DFT results

[r²SCAN] Al1 B2 Lu1 O6 (space group C2/c, No. 15): atomic volume = 8.4 Å3/atom
[r²SCAN] N2 S1 Sc3 (space group P-3m1, No. 164): intrinsic resistivity at 300 K = 16.2 uOhm cm
[r²SCAN] YCuTe2 (space group P3m1) (remark: without LO-TO splitting): ω_max(Γ) = 184 cm-1
[r2SCAN+rVV10] Ca1 I2 (space group P-3m1, No. 164): crystallographic density D_x = 4.05 g/cm3, formation energy with respect to competing phases = -704 meV per atom, cohesive energy = 3.56 eV per atom [measured: density 3.96 g/cm³ (hexagonal), cohesive energy 227.5 kcal/mol (298 K)]
[a learned potential, which relaxed it where DFT didn't] Be1 Ir1 Mg1 (space group P-62m, No. 189): MLIP-relaxed volume = 13.35 Å3/atom, E_form (relaxed and evaluated with an ML potential) = -0.225 eV per atom, energy relative to competing phases after MLIP-only relaxation = 245 meV per atom
[r2SCANh] Li2PtH6 (space group Fm-3m): computed lowest direct bandgap = 5.62 eV, crystallographic density D_x = 4.79 g/cm3
[r²SCAN] Bi1 Cs1 Mo2 O8 (space group Pccm, No. 49): atomic volume = 16.9 Å3/atom
[PBEsol, at 300 K with vibrations] Al3 B4 N1 (space group Cm, No. 8): PBEsol volume at room temperature including vibrational effects = 9.70 Å3/atom
[Boltzmann equation in PET-MAD, on a structure that the potential relaxed and DFT didn't] NbO2Br (space group Pnma), temperature: 300: relative coherence contribution to the lattice thermal conductivity at room temperature (BTE, machine-learned potential) = 3 %, 4ph share of the total scattering rate of heat-carrying phonons at room temperature (phonon BTE with an ML potential) = 7 %, phonon mean free path at 50% cumulative lattice thermal conductivity at room temperature (BTE, machine-learning potential) = 28.2 nm
[phonons alone in r2SCAN, at 300 K] Ba1 Mg2 Si2 (space group I4/mmm, No. 139): electron λ_mfp (300 K, r2SCAN) = 11.1 nm
[r²SCAN] B2 Rh3 Tm1 (space group P6/mmm, No. 191): orientationally averaged coefficient of linear thermal expansion α_L at room temperature from fully quasiharmonic r²SCAN calculations = 10.8 ×10⁻⁶ K⁻¹
[r²SCAN] Au1 Si1 Th1 (space group P-6m2, No. 187): r2SCAN electron-phonon resistivity at room temperature in the lowest-resistivity direction = 110.65 uOhm cm, resistivity anisotropy ρ_max/ρ_min (r2SCAN) = 1, r2SCAN electron-phonon resistivity at 77 K in the Ziman approximation = 24.17 uOhm cm, temperature coefficient of resistivity (TCR) due to electron-phonon scattering at room temperature, calculated with r2SCAN = 0.34 % per K, r2SCAN Drude scattering time τ at room temperature = 3.6 fs, plasma energy ħω_p (r2SCAN) = 3.50 eV